{"compound": "CoCu3", "space_group": "Fm-3m", "system": "(110) surface plane, 8.1-Å-thick slab", "method": "DFT-PBE", "net spin moment [μB per atom]": 0.40}
{"compound": "Ni", "system": "(111) surface slab, t ≈ 12 Å, outermost Ni atoms replaced with Cu", "method": "DFT-PBEsol", "net spin moment [μB per atom]": 0.37}
{"compound": "AsBrCr", "space_group": "P3m1", "system": "2D sheet, 4 layers thick", "method": "rev-vdW-DF2", "net spin moment [μB per atom]": 0.68}
{"compound": "Cu2CoO3", "space_group": "Pmmn", "system": "(100) surface, 5.7 Å film", "method": "DFT-PBE", "remark": "not the ground state", "net spin moment [μB per atom]": 0.41}
{"compound": "MnFePdNi", "space_group": "Pmm2", "system": "(110) surface, 8.5 Å film", "method": "DFT-PBEsol", "net spin moment [μB per atom]": 1.94}
{"compound": "MgCo2", "space_group": "P63/mmc", "system": "(10-10) surface, 4.1 Å film", "method": "DFT-PBEsol", "net spin moment [μB per atom]": 1.00}
{"compound": "CoFe2Mn", "space_group": "P4mm", "system": "(110) surface plane, 7.9-Å-thick slab", "method": "DFT-r2SCAN", "net spin moment [μB per atom]": 2.60}
{"compound": "RuCo", "space_group": "P-3m1", "system": "(10-10) surface, 9.2 Å film", "method": "DFT-PBE", "net spin moment [μB per atom]": 0.82}